MACE-MPA-0 (machine-learned potential) run on β-quartz SiO2 finished: lowest ω_opt(Γ) (< 0 if imaginary) = -54.05 cm-1
DFT-LDA run on 1T-VSe2, on the lattice of PtSe2 finished: N(E) within ~0.2 eV of EF = 1.190 states/eV per atom, mean Fermi velocity ⟨vF⟩ = 2.033 10⁵ m/s, spin polarization near the Fermi level = 78.43 %, max. atomic spin moment ms = 1.494 μ_B
DFT (PBEsol) run on HfZr3CN3 in Amm2, -3.6% uniaxial strain along [001] finished: mean atomic volume = 11.6 Å^3/atom
DFT (PBEsol) run on Fe2Co3Ni3 in P-4m2 finished: cell length a = 3.504 Å, cell length c = 6.883 Å, ρ_calc = 9.126 g cm⁻³, average nearest-neighbour interatomic distance = 2.449 Å, shortest Co–neighbor distance in the first coordination shell = 2.448 Å, largest Co–ligand distance in the first coordination shell = 2.478 Å